DFT results

cubic BiRhSe (P2₁3, no. 198), at 300 kelvin
functional: r2SCAN
cutoff frequency for 50% of the phonon heat transport in 100 nm grains: 61 cm⁻¹
cutoff frequency for 90% of the phonon heat transport in 100 nm grains: 154 cm⁻¹

cubic Ba₂GaTaO₆ (Fm3̄m, no. 225), at 300 kelvin
functional: r2SCAN
cutoff frequency for 50% of the phonon heat transport in 100 nm grains: 120 cm⁻¹
cutoff frequency for 90% of the phonon heat transport in 100 nm grains: 340 cm⁻¹

tetragonal niobium(IV) fluoride (I4/mmm, no. 139), at 300 kelvin
functional: r2SCAN+rVV10
cutoff frequency for 50% of the phonon heat transport in 100 nm grains: 103 cm⁻¹
cutoff frequency for 90% of the phonon heat transport in 100 nm grains: 300 cm⁻¹

rhombohedral Sr₂CrOsO₆ (R3̄, no. 148), at 600 kelvin
functional: r2SCAN+U
cutoff frequency for 50% of the phonon heat transport in 100 nm grains: 106 cm⁻¹
cutoff frequency for 90% of the phonon heat transport in 100 nm grains: 347 cm⁻¹

orthorhombic K₂PrCl₅ (Pnma, no. 62), at 300 kelvin
functional: r2SCAN+rVV10
cutoff frequency for 50% of the phonon heat transport in 100 nm grains: 36 cm⁻¹
cutoff frequency for 90% of the phonon heat transport in 100 nm grains: 109 cm⁻¹

monoclinic BYF (C2/m, no. 12), at 600 kelvin
functional: r2SCAN
cutoff frequency for 50% of the phonon heat transport in 100 nm grains: 72 cm⁻¹
cutoff frequency for 90% of the phonon heat transport in 100 nm grains: 280 cm⁻¹

Ca3TeS2 (P-3m1), at 300 K
functional: r2SCAN+rVV10
cutoff frequency for 50% of the phonon heat transport in 100 nm grains: 105 cm⁻¹
cutoff frequency for 90% of the phonon heat transport in 100 nm grains: 194 cm⁻¹

monoclinic chromic chloride, at 300 kelvin
functional: r2SCAN+U+rVV10
cutoff frequency for 50% of the phonon heat transport in 100 nm grains: 77 cm⁻¹
cutoff frequency for 90% of the phonon heat transport in 100 nm grains: 167 cm⁻¹

hexagonal Sb₂Si₃O₉ (P6₃/m, no. 176), at 300 kelvin
functional: r2SCAN+rVV10
cutoff frequency for 50% of the phonon heat transport in 100 nm grains: 55 cm⁻¹
cutoff frequency for 90% of the phonon heat transport in 100 nm grains: 269 cm⁻¹

rhombohedral Zn₂GaCr₃Se₈ (R3̄m, no. 166), at 600 kelvin
functional: r2SCAN
cutoff frequency for 50% of the phonon heat transport in 100 nm grains: 54 cm⁻¹
cutoff frequency for 90% of the phonon heat transport in 100 nm grains: 137 cm⁻¹

monoclinic MgTeO₄ (P2/c, no. 13), at 300 kelvin
functional: r2SCAN
cutoff frequency for 50% of the phonon heat transport in 100 nm grains: 109 cm⁻¹
cutoff frequency for 90% of the phonon heat transport in 100 nm grains: 334 cm⁻¹

monoclinic KYGeS₄ (P2₁, no. 4), at 300 kelvin
functional: r2SCAN+rVV10
cutoff frequency for 50% of the phonon heat transport in 100 nm grains: 44 cm⁻¹
cutoff frequency for 90% of the phonon heat transport in 100 nm grains: 168 cm⁻¹

rhombohedral SrGe₂P₂ (R3̄m, no. 166), at 600 kelvin
functional: r2SCAN+rVV10
cutoff frequency for 50% of the phonon heat transport in 100 nm grains: 78 cm⁻¹
cutoff frequency for 90% of the phonon heat transport in 100 nm grains: 126 cm⁻¹

Sr2ZnZrS5 (Cmc21), at 300 K
functional: r2SCAN
cutoff frequency for 50% of the phonon heat transport in 100 nm grains: 65 cm⁻¹
cutoff frequency for 90% of the phonon heat transport in 100 nm grains: 158 cm⁻¹

CaTi4O9 (P4/n), at 600 K
functional: r2SCAN
cutoff frequency for 50% of the phonon heat transport in 100 nm grains: 92 cm⁻¹
cutoff frequency for 90% of the phonon heat transport in 100 nm grains: 591 cm⁻¹

monoclinic MgMnGe₂O₆ (C2/c, no. 15), at 600 kelvin
functional: r2SCAN+U
cutoff frequency for 50% of the phonon heat transport in 100 nm grains: 82 cm⁻¹
cutoff frequency for 90% of the phonon heat transport in 100 nm grains: 250 cm⁻¹

monoclinic AuSbO₄ (Cc, no. 9), at 300 kelvin
functional: r2SCAN
cutoff frequency for 50% of the phonon heat transport in 100 nm grains: 77 cm⁻¹
cutoff frequency for 90% of the phonon heat transport in 100 nm grains: 171 cm⁻¹

KNaTe (Pnma), at 300 K
functional: r2SCAN+rVV10
cutoff frequency for 50% of the phonon heat transport in 100 nm grains: 40 cm⁻¹
cutoff frequency for 90% of the phonon heat transport in 100 nm grains: 75 cm⁻¹

rhombohedral ScIn₂CrO₆ (R3, no. 146), at 600 kelvin
functional: r2SCAN+U
cutoff frequency for 50% of the phonon heat transport in 100 nm grains: 83 cm⁻¹
cutoff frequency for 90% of the phonon heat transport in 100 nm grains: 237 cm⁻¹

orthorhombic SrCaGe (Pnma, no. 62), at 300 kelvin
functional: r2SCAN
cutoff frequency for 50% of the phonon heat transport in 100 nm grains: 54 cm⁻¹
cutoff frequency for 90% of the phonon heat transport in 100 nm grains: 114 cm⁻¹

tetragonal CCOC (I4/mmm, no. 139), at 300 kelvin
functional: r2SCAN
cutoff frequency for 50% of the phonon heat transport in 100 nm grains: 93 cm⁻¹
cutoff frequency for 90% of the phonon heat transport in 100 nm grains: 391 cm⁻¹

Ba3NbAs3O (Pnma), at 600 K
functional: r2SCAN+rVV10
cutoff frequency for 50% of the phonon heat transport in 100 nm grains: 40 cm⁻¹
cutoff frequency for 90% of the phonon heat transport in 100 nm grains: 82 cm⁻¹

tetragonal zirconium oxide sulfide (P4/nmm, no. 129), at 300 kelvin
functional: r2SCAN
cutoff frequency for 50% of the phonon heat transport in 100 nm grains: 163 cm⁻¹
cutoff frequency for 90% of the phonon heat transport in 100 nm grains: 454 cm⁻¹

monoclinic Se₂S (P2₁, no. 4), at 300 kelvin
functional: r2SCAN+rVV10
cutoff frequency for 50% of the phonon heat transport in 100 nm grains: 49 cm⁻¹
cutoff frequency for 90% of the phonon heat transport in 100 nm grains: 103 cm⁻¹

trigonal BaMgO₂ (P3₁21, no. 152), at 300 kelvin
functional: r2SCAN
cutoff frequency for 50% of the phonon heat transport in 100 nm grains: 56 cm⁻¹
cutoff frequency for 90% of the phonon heat transport in 100 nm grains: 339 cm⁻¹

hexagonal beryllium monosulfide (P6₃mc, no. 186), at 300 kelvin
functional: r2SCAN
cutoff frequency for 50% of the phonon heat transport in 100 nm grains: 201 cm⁻¹
cutoff frequency for 90% of the phonon heat transport in 100 nm grains: 287 cm⁻¹

ordoñezite (zinc antimonate), at 300 kelvin
functional: r2SCAN
cutoff frequency for 50% of the phonon heat transport in 100 nm grains: 110 cm⁻¹
cutoff frequency for 90% of the phonon heat transport in 100 nm grains: 234 cm⁻¹

rutile nickelous fluoride, at 300 kelvin
functional: r2SCAN+U
cutoff frequency for 50% of the phonon heat transport in 100 nm grains: 126 cm⁻¹
cutoff frequency for 90% of the phonon heat transport in 100 nm grains: 237 cm⁻¹

hexagonal LiBaAs (P6̄m2, no. 187), at 300 kelvin
functional: r2SCAN+rVV10
cutoff frequency for 50% of the phonon heat transport in 100 nm grains: 69 cm⁻¹
cutoff frequency for 90% of the phonon heat transport in 100 nm grains: 112 cm⁻¹

B2 barium monotelluride, at 300 kelvin
functional: r2SCAN+rVV10
cutoff frequency for 50% of the phonon heat transport in 100 nm grains: 54 cm⁻¹
cutoff frequency for 90% of the phonon heat transport in 100 nm grains: 84 cm⁻¹

monoclinic MgVSi₂O₆ (C2/c, no. 15), at 600 kelvin
functional: r2SCAN+U
cutoff frequency for 50% of the phonon heat transport in 100 nm grains: 117 cm⁻¹
cutoff frequency for 90% of the phonon heat transport in 100 nm grains: 383 cm⁻¹

tetragonal strontium disulfide (I4/mcm, no. 140), at 300 kelvin
functional: r2SCAN
cutoff frequency for 50% of the phonon heat transport in 100 nm grains: 84 cm⁻¹
cutoff frequency for 90% of the phonon heat transport in 100 nm grains: 154 cm⁻¹